Calculated properties

compound & space group & functional & reflectivity for light of wavelength 450 nm [%] & reflectivity for light of wavelength 550 nm [%] & reflectivity for light of wavelength 633 nm [%] & reflectivity for light of wavelength 650 nm [%] \\
\hline
V$_{16}$SiC$_4$ & C2/m, #12 & r2SCAN & 56 & 56 & 58 & 58 \\